With r²SCAN, we obtain for an extra Mo atom in amorphous GeSe2 (charge 0, mean over cells) (remark: a learned potential made the glass; an electronic state is unsure; a saddle is unconfirmed) a Mo Bader charge, transition-state configuration of migration of 1.20 e, a transition-state total magnetic moment for migration of 0.7 Bohr magnetons, a d_NN(Mo) at the migration transition state of 2.36 Å and a deformation energy of the glass at the diffusion transition state of 6.06 eV.
With r2SCAN+rVV10//rev-vdW-DF2, we obtain for an adlayer of Cp on Si-terminated tetragonal MoSi2(112) (1.65 nm² cell) (remark: not checked against measurements) an integral formation energy per adsorbate at 0.6 nm⁻², CH4(g)/H2(g) references of 5.75 eV, an integral formation energy per adsorbate at 1.2 nm⁻², CH4(g)/H2(g) references of 5.74 eV, an integral formation energy per adsorbate at 1.8 nm⁻², CH4(g)/H2(g) references of 5.87 eV, an integral formation energy per adsorbate at 2.4 nm⁻², CH4(g)/H2(g) references of 5.89 eV, an integral formation energy per adsorbate at 3.0 nm⁻², CH4(g)/H2(g) references of 5.86 eV and an integral formation energy per adsorbate at 3.6 nm⁻², CH4(g)/H2(g) references of 5.91 eV.